First-principles data

With transition-state theory on r²SCAN+rVV10, we obtain for one Co adatom on 0.25 ML Cl/Cu(100) (remark: not checked against measurements; the added element's arrangement is assumed; the prefactor is assumed, and may be tenfold off) a single-path hopping rate in the most favourable direction at 25 °C of 1.6e+07 s⁻¹, a single-path hopping rate in the most favourable direction at 100 °C of 2.6e+08 s⁻¹, a single-path hopping rate in the most favourable direction at 250 °C of 7.1e+09 s⁻¹ and a single-path hopping rate in the most favourable direction at 400 °C of 4.7e+10 s⁻¹.
With PBEsol, we obtain for Nb (niobium) [Im-3m] (under (110)[1-10] shear, all other stress components relaxed) a τ_true(γ = 1.4%) of 0.94 GPa and a τ_true(γ = 3.5%) of 2.16 GPa.
With r²SCAN with semicore states, we obtain for an O atom (bonded to 1 Ga and 3 Zn at 1.84 to 2.18 Å) in amorphous ternary oxide containing gallium and zinc in a mole ratio of 2 to 1 (non-defective cell, melt-quench realization 6) (remark: such values missed their lab check; a learned potential made the glass) a ¹⁷O QCC (C_Q) of -2.44 MHz.
With ωB97M-V//r²SCAN+rVV10, we obtain for the reaction Al(acnac)2* + F* + Hacnac(g) → Al(acnac)3* + HF(g) (acnac = 4-iminopent-2-en-2-olate) at a top Al atom (originally bonded to 3 F and 3 O) on fluorinated α-Al2O3(0001), with 10.2 F per nm² (in a rebuilt form of the surface, 1.37 nm² cell) (remark: not checked against measurements; a state may be metastable; crowded by its periodic images; the surface has many rebuilt forms, and lower ones may exist) a ligand-uptake reaction energy of -0.13 eV.
With rev-vdW-DF2//r²SCAN+rVV10, we obtain for the reaction H(g) + CH3* → CH2* + H2(g) (abstraction by a radical) at a surface Si atom on otherwise H-covered 2×1 surface of 3C-SiC(001) (H adsorbed on a neighbouring Si atom, 1.52 nm² slab cell) (remark: r2SCAN+rVV10 missed its lab check on barriers; a lower path may exist) a transition-state energy relative to the separated reactants of 0.06 eV and an Ea,rev (from adsorbed products) of 0.55 eV.
Calculations on vacancy-compensated La-doped Pca2₁ ZrO2, La on 6.25% of cation sites and vacancies on 1.56% of O sites (polar-phase (001) in-plane lattice, ε∥ = 0%, this phase in its lowest-energy epitaxial orientation, single quasirandom Zr30La2O63 supercell) with r²SCAN+rVV10 (remark: not checked against measurements) yield a total energy difference with respect to the Pca2_1 ferroelectric film of 0.0 meV per formula unit.
With r²SCAN ΔSCF on r²SCAN+rVV10 geometries, we obtain for a C atom (in a molecule with no bond to the surface; bonded to H and 2 C; one of 4 alike) of intact adsorbed benzotriazole on Ru(0001), with a full layer of H in fcc hollows (coverage 0.99 per nm²) (remark: not checked against measurements) an initial-state part of the C 1s shift (relative to C bonded to H and 2 C in gaseous benzotriazole, a mean over 4 such atoms, after adding the adsorbate-free surface's work function) of 0.37 eV.
Calculations on an O atom (bonded to 2 Si at 1.64 to 1.65 Å with an angle of 153°; 2.5 Å from the defect's centre; 4.4 Å into the amorphous Si4O5N2 from the other interface) at a Si dangling bond (backed by two N and one O) with added OH (charge 0; 4.2 Å into the amorphous Si4O5N2 from the interface) in a stack of Si4O5N2 on Si(001) with r²SCAN ΔSCF on HSE06 geometries (remark: atoms' shifts narrowly missed their lab check; one small model of the interface) yield an O 1s BE shift (reference: mean peak position inside the amorphous Si4O5N2, defect absent) of 0.34 eV.
Calculations on the gas-phase proton-transfer reaction W(OH)3Br2 + H2O → W(OH)4Br + HBr with ωB97M-V//ωB97X-D3(BJ) (remark: this method missed its lab check on activation energies; strong spin-orbit coupling is left out) yield a H(TS) − H(separated reactants) at 298 K, doublet path, step 2 of 2 of -8.0 kJ mol⁻¹.
With rev-vdW-DF2//r²SCAN+rVV10, we obtain for the reaction Hf* + 4 F* + CH3OH(g) → HfF3(OCH3)(g) + HF(g) at the added Hf atom (originally bonded to 6 F) on (100) surface of HfF4 with one extra HfF4 unit (in-plane supercell area: 1.52 nm2) (remark: r2SCAN+rVV10 missed its lab check on which materials etch) an energy change of the overall reaction per etched atom of 1.72 eV.
Calculations on an O atom (bonded to 2 In and 2 Zn at 2.01 to 2.36 Å) in amorphous ternary oxide containing indium and zinc in a mole ratio of 1 to 1 (non-defective cell, melt-quench realization 5) with LAK on r²SCAN geometries (remark: such values missed their lab check; a learned potential made the glass) yield a ¹⁷O QCC (C_Q) of 2.04 MHz.
With binary-encounter-Bethe (BEB) theory on G0W0 levels//ωB97X-D3(BJ), we obtain for gaseous NbEtCl4 (name: tetrachloro(ethyl)niobium) (remark: not checked against measurements) a peak electron-impact TICS of 24.4 Å² and an electron energy E_max at peak ionization cross section of 70 eV.
Calculations on an O atom (bonded to 1 Ga and 2 Zn; 3.68 Å from the defect) at an O vacancy (charge 0; the missing O was bonded to 3 Ga; nearest metals Ga at 1.6 Å, Ga at 1.7 Å, Ga at 2.4 Å, Zn at 3.0 Å and Zn at 3.4 Å) in amorphous ternary oxide containing gallium and zinc in a mole ratio of 1 to 1 with r2SCAN (remark: not checked against measurements; a learned potential made the glass; with the core hole its sign may differ) yield an O 1s binding energy shift without final-state effects, relative to the O average in the defect-free film of 0.03 eV and an initial-state ΔBE(O 1s) vs. the same atom without the defect of 0.09 eV.
With rev-vdW-DF2, we obtain for the band of the torsion of SH bonded to Ge (one mode per cell) at the reacting site after the step S-H* + Hf(NMe2)4 → S-Hf(NMe2)3* + HNMe2 on (SH + H)/Ge(100)-(2×1) with one pair on every dimer and all pairs oriented alike along the row (slab model with a cell area of 1.3 nm²) (remark: not checked against measurements; the product may have lower forms) an IR intensity per cell from the dynamic dipole normal to the surface of 0.0 km/mol.
Calculations on the step Al(CH3)2Cl* + CuI* → Al(CH3)2ClI* + Cu* on θ-CuAl2(101) terminated by Al/Cu with optB88-vdW//rev-vdW-DF2 (remark: this method puts whole depositions too far uphill) yield a ΔrE for separately adsorbed species of 0.34 eV.
Calculations on Ce on Ba's site in tetragonal BaTiO3 [P4mm] with HSE06 (remark: the perfect host is probably unstable at 0 K) yield a nearest-neighbor Ce-O distance (charge state +2) of 2.18 Å, a Ce displacement from the ideal lattice site, charge state +2 of 0.59 Å, a nearest-neighbor Ce-O distance (charge state +1) of 2.48 Å and a Ce displacement from the ideal lattice site, charge state +1 of 0.25 Å.